Calculated properties

CCSD(T)//ωB97X-D3(BJ) gives the gas-phase dissociation TeO2(OH)2 → TeO2(OH) + OH (remark: not checked against measurements) a BDE at 0 K of 3.00 eV.
r2SCAN-D4//ωB97X-D3(BJ) predicts that the gas-phase fragmentation of Rh(CO) into atomic rhodium and CO (remark: not checked against measurements; a ground state's spin is unsure; an atom's spin-orbit lowering may be too small) has a BDE at 0 K of 2.41 eV.
B2GP-PLYP-D3(BJ)//ωB97X-D3(BJ) predicts that gas-phase BOF fragmenting into BO and atomic fluorine (remark: not checked against measurements) has a BDE at 0 K of 6.86 eV.
CCSD(T)//ωB97X-D3(BJ) gives the gas-phase dissociation ZrF4 → ZrF3 + F (remark: not checked against measurements) a BDE at 0 K of 6.75 eV.
r2SCAN-D4//ωB97X-D3(BJ) gives the gas-phase dissociation SnHEt → SnEt + H (remark: not checked against measurements) a BDE at 0 K of 2.54 eV.
B2GP-PLYP-D3(BJ)//ωB97X-D3(BJ) gives gas-phase MoHF fragmenting into MoH and atomic fluorine (remark: not checked against measurements) a BDE at 0 K of 5.04 eV.
B2GP-PLYP-D3(BJ)//ωB97X-D3(BJ) gives the gas-phase dissociation Sc(MeCp)3 → Sc(MeCp)2 + MeCp (remark: not checked against measurements) a BDE at 0 K of 3.31 eV.
B2GP-PLYP-D3(BJ)//ωB97X-D3(BJ) gives the gas-phase dissociation SeMe(SiH3) → Se(SiH3) + CH3 (remark: not checked against measurements) a BDE at 0 K of 2.58 eV.
r2SCAN-D4//ωB97X-D3(BJ) gives vapor-phase W(PF3)3 splitting into neutral W(PF3)2 and PF3 fragments (remark: not checked against measurements) a BDE at 0 K of 3.00 eV.
PBE0-D3(BJ)//ωB97X-D3(BJ) gives the gas-phase dissociation GaH2(SMe) → GaH2 + SMe (remark: not checked against measurements) a BDE at 0 K of 3.48 eV.
B2GP-PLYP-D3(BJ)//ωB97X-D3(BJ) predicts that the gas-phase dissociation Si(NMe2)2(OiPr) → Si(NMe2)2 + OiPr (remark: not checked against measurements) has a BDE at 0 K of 3.04 eV.
ωB97M-V//ωB97X-D3(BJ) predicts that the gas-phase dissociation AlCl(SH) → Al(SH) + Cl (remark: not checked against measurements) has a BDE at 0 K of 3.17 eV.
PBE0-D3(BJ)//ωB97X-D3(BJ) predicts that gas-phase MoOClI fragmenting into MoOCl and atomic iodine (remark: not checked against measurements) has a BDE at 0 K of 3.10 eV.
B2GP-PLYP-D3(BJ)//ωB97X-D3(BJ) gives gas-phase TaF2(NH2) fragmenting into TaF(NH2) and atomic fluorine (remark: not checked against measurements; a ground state's spin is unsure; spin-contaminated) a BDE at 0 K of 6.61 eV.
r2SCAN-D4//ωB97X-D3(BJ) gives gas-phase PH2I fragmenting into PHI and atomic hydrogen (remark: not checked against measurements) a BDE at 0 K of 3.10 eV.
r2SCAN-D4//ωB97X-D3(BJ) gives the gas-phase dissociation PH2F → PH2 + F (remark: not checked against measurements) a BDE at 0 K of 4.60 eV.
ωB97M-V//ωB97X-D3(BJ) predicts that the reaction NiI(g) → Ni(g) + I(g) (remark: not checked against measurements; includes a large, rough spin-orbit shift) has a BDE at 0 K of 2.95 eV.
PBE0-D3(BJ)//ωB97X-D3(BJ) gives the gas-phase dissociation TaF4(NHtBu) → TaF4 + NHtBu (remark: not checked against measurements) a BDE at 0 K of 3.94 eV.
PBE0-D3(BJ)//ωB97X-D3(BJ) gives gas-phase WHF2 fragmenting into WF2 and atomic hydrogen (remark: not checked against measurements; a ground state's spin is unsure) a BDE at 0 K of 2.72 eV.
CCSD(T)//ωB97X-D3(BJ) predicts that the gas-phase dissociation PHBr → PH + Br (remark: not checked against measurements) has a BDE at 0 K of 2.63 eV.
ωB97M-V//ωB97X-D3(BJ) predicts that the gas-phase dissociation MeCp → C6H6 (SMILES CC1=CC=C[C]1) + H (parent molecule: methylcyclopentadienyl radical) (remark: not checked against measurements) has a BDE at 0 K of 4.89 eV.
ωB97M-V//ωB97X-D3(BJ) gives the gas-phase dissociation SiPhF3 → SiF3 + Ph (remark: not checked against measurements) a BDE at 0 K of 4.78 eV.
ωB97M-V//ωB97X-D3(BJ) predicts that the gas-phase dissociation GeMeBr2 → GeMeBr + Br (remark: not checked against measurements) has a BDE at 0 K of 1.94 eV.
r2SCAN-D4//ωB97X-D3(BJ) predicts that the gas-phase dissociation Nb(NtBu)Br → NbBr + NtBu (remark: not checked against measurements) has a BDE at 0 K of 5.29 eV.
ωB97M-V//ωB97X-D3(BJ) predicts that the gas-phase dissociation PhNHMe → Ph + NHMe (parent molecule: N-methylaniline) (remark: not checked against measurements) has a BDE at 0 K of 4.30 eV.
r2SCAN-D4//ωB97X-D3(BJ) gives the gas-phase dissociation B(PH3) → B + PH3 (remark: not checked against measurements; a ground state's spin is unsure) a BDE at 0 K of 0.75 eV.
PBE0-D3(BJ)//ωB97X-D3(BJ) gives the gas-phase dissociation HfF(NMe2) → HfF + NMe2 (remark: not checked against measurements) a BDE at 0 K of 3.82 eV.
PBE0-D3(BJ)//ωB97X-D3(BJ) gives gas-phase SrBr2 fragmenting into SrBr and atomic bromine (remark: not checked against measurements) a BDE at 0 K of 4.24 eV.
B2GP-PLYP-D3(BJ)//ωB97X-D3(BJ) gives the gas-phase dissociation Al(CH2SiMe3)Cl2 → Al(CH2SiMe3)Cl + Cl (remark: not checked against measurements) a BDE at 0 K of 5.04 eV.
ωB97M-V//ωB97X-D3(BJ) predicts that the gas-phase dissociation Ir(hfac)(C2H4)2 → Ir(C2H4)2 + hfac (hfac: hexafluoroacetylacetonato) (remark: not checked against measurements) has a BDE at 0 K of 4.00 eV.
ωB97M-V//ωB97X-D3(BJ) predicts that gas-phase GeCl2I2 fragmenting into GeClI2 and atomic chlorine (remark: not checked against measurements) has a BDE at 0 K of 3.58 eV.
r2SCAN-D4//ωB97X-D3(BJ) predicts that the gas-phase dissociation Ta(NtBu)(NH2) → Ta(NtBu) + NH2 (remark: not checked against measurements) has a BDE at 0 K of 4.16 eV.